Calculated properties

compound; space group; method; result
MoMnAl2; P4mm; r2SCAN meta-GGA; "absolute value of eQV_zz/h at the manganese nucleus 20.7 MHz; max. NQR freq. (Mn) 6.22 MHz"
Ba3SbO; Cmcm; r2SCAN+rVV10; "absolute value of eQV_zz/h at the oxygen nucleus 0.336 MHz; max. NQR freq. (O) 0.095 MHz"
perovskite calcium manganese oxide; Pnma; r2SCAN+U; "absolute value of eQV_zz/h at the manganese nucleus 2.81 MHz; max. NQR freq. (Mn) 0.801 MHz"
Ti2NiPdCu2Ga2; P-4m2; r2SCAN meta-GGA; "absolute value of eQV_zz/h at the nickel nucleus 1.37 MHz; max. NQR freq. (Ni) 0.686 MHz; EFG tensor eigenvalue V_zz for Pd -0.37 ×10²¹ V/m²; quadrupole asymmetry parameter for palladium 0.00; absolute value of eQV_zz/h at the palladium nucleus 5.89 MHz; max. NQR freq. (Pd) 1.77 MHz"
CaIr2GaGe; P4/nmm; r2SCAN meta-GGA; "absolute value of eQV_zz/h at the gallium nucleus 5.84 MHz; max. NQR freq. (Ga) 2.92 MHz; EFG tensor eigenvalue V_zz for Ge -5.36 ×10²¹ V/m²; quadrupole asymmetry parameter for germanium 0.00; absolute value of eQV_zz/h at the germanium nucleus 25.4 MHz; max. NQR freq. (Ge) 4.23 MHz"
MoCr2Ir5; Fmm2; r2SCAN meta-GGA; "absolute value of eQV_zz/h at the chromium nucleus 3.43 MHz; max. NQR freq. (Cr) 1.94 MHz"
Sr2Pd4CuSi3; P-4m2; r2SCAN meta-GGA; "absolute value of eQV_zz/h at the copper nucleus 12.2 MHz; max. NQR freq. (Cu) 6.12 MHz"
SrPt2AlGe; P4/nmm; r2SCAN meta-GGA; "absolute value of eQV_zz/h at the aluminum nucleus 2.83 MHz; max. NQR freq. (Al) 0.848 MHz; EFG tensor eigenvalue V_zz for Ge -1.12 ×10²¹ V/m²; quadrupole asymmetry parameter for germanium 0.00; absolute value of eQV_zz/h at the germanium nucleus 5.32 MHz; max. NQR freq. (Ge) 0.886 MHz"
KNaAgF6; C2; r2SCAN meta-GGA; "absolute value of eQV_zz/h at the sodium nucleus 2.16 MHz; max. NQR freq. (Na) 1.10 MHz; EFG tensor eigenvalue V_zz for Ag -19.8 ×10²¹ V/m²; quadrupole asymmetry parameter for silver 0.02"
SrRu2Si2; I4/mmm; r2SCAN meta-GGA; "absolute value of eQV_zz/h at the ruthenium nucleus 101 MHz; max. NQR freq. (Ru) 30.4 MHz; EFG tensor eigenvalue V_zz for Si 4.06 ×10²¹ V/m²; quadrupole asymmetry parameter for silicon 0.00"
MgMnAu2O6; C2/c; r2SCAN+U; "absolute value of eQV_zz/h at the manganese nucleus 28.6 MHz; max. NQR freq. (Mn) 7.90 MHz"
BaSrCa2Au; P4/mmm; r2SCAN meta-GGA; "absolute value of eQV_zz/h at the strontium nucleus 5.47 MHz; max. NQR freq. (Sr) 0.912 MHz; EFG tensor eigenvalue V_zz for Ca -3.76 ×10²¹ V/m²; quadrupole asymmetry parameter for calcium 0.00; absolute value of eQV_zz/h at the calcium nucleus 3.71 MHz; max. NQR freq. (Ca) 0.796 MHz"
Cr6RuSi; Pm-3; r2SCAN meta-GGA; "absolute value of eQV_zz/h at the ruthenium nucleus 61.6 MHz; max. NQR freq. (Ru) 18.5 MHz; EFG tensor eigenvalue V_zz for Si 0.60 ×10²¹ V/m²; quadrupole asymmetry parameter for silicon 0.00"
HfVGa; I4/mmm; r2SCAN meta-GGA; "absolute value of eQV_zz/h at the vanadium nucleus 4.29 MHz; max. NQR freq. (V) 0.914 MHz; EFG tensor eigenvalue V_zz for Ga -2.26 ×10²¹ V/m²; quadrupole asymmetry parameter for gallium 0.40; absolute value of eQV_zz/h at the gallium nucleus 9.34 MHz; max. NQR freq. (Ga) 4.79 MHz"
Sr2Pt2Ga; Immm; r2SCAN meta-GGA; "absolute value of eQV_zz/h at the gallium nucleus 35.7 MHz; max. NQR freq. (Ga) 18.3 MHz"
ScTiSnN; P63mc; r2SCAN meta-GGA; "absolute value of eQV_zz/h at the titanium nucleus 5.90 MHz; max. NQR freq. (Ti) 1.26 MHz; EFG tensor eigenvalue V_zz for Sn -29.7 ×10²¹ V/m²; quadrupole asymmetry parameter for tin 0.00; EFG tensor eigenvalue V_zz for N -0.25 ×10²¹ V/m²; quadrupole asymmetry parameter for nitrogen 0.00"
Sc2MgAu; P4/mmm; r2SCAN meta-GGA; "absolute value of eQV_zz/h at the magnesium nucleus 5.13 MHz; max. NQR freq. (Mg) 1.54 MHz"
ScNbCo2Bi2; Pmn21; r2SCAN meta-GGA; "absolute value of eQV_zz/h at the niobium nucleus 9.10 MHz; max. NQR freq. (Nb) 1.49 MHz"
ScAlTeO6; P-31c; r2SCAN meta-GGA; "absolute value of eQV_zz/h at the aluminum nucleus 1.89 MHz; max. NQR freq. (Al) 0.566 MHz; EFG tensor eigenvalue V_zz for Te 2.84 ×10²¹ V/m²; quadrupole asymmetry parameter for tellurium 0.00; EFG tensor eigenvalue V_zz for O 10.3 ×10²¹ V/m²; quadrupole asymmetry parameter for oxygen 0.70"
Zr2IrGe2; P4/mbm; r2SCAN meta-GGA; "absolute value of eQV_zz/h at the germanium nucleus 33.7 MHz; max. NQR freq. (Ge) 5.62 MHz"
KSr(NH2)3; P21/c; r2SCAN meta-GGA; "absolute value of eQV_zz/h at the strontium nucleus 45.7 MHz; max. NQR freq. (Sr) 7.29 MHz"
Mg2TaVO6; R3; r2SCAN+U; "absolute value of eQV_zz/h at the vanadium nucleus 10.2 MHz; max. NQR freq. (V) 2.19 MHz"
HfPd4Zn2Sn; P4/mmm; r2SCAN meta-GGA; "absolute value of eQV_zz/h at the palladium nucleus 83.6 MHz; max. NQR freq. (Pd) 25.1 MHz; EFG tensor eigenvalue V_zz for Sn 2.80 ×10²¹ V/m²; quadrupole asymmetry parameter for tin 0.00"
CsMnO4 (caesium permanganate); Pnma; r2SCAN meta-GGA; "absolute value of eQV_zz/h at the manganese nucleus 5.44 MHz; max. NQR freq. (Mn) 1.59 MHz"